Simulation summary

* monoclinic hafnium(IV) oxide (P21/c), Nb atom occupying a Hf lattice site (NbHf), total spin moment of 1 μB in the 0 charge state and 2 μB in the -1 charge state: r2SCAN (remark: the host also self-traps holes; such energies were too low in their lab check) vertical emission energy if radiative (hole capture at charge -1) 2.93 eV, vertical photoionization energy (hole release from charge 0) 4.52 eV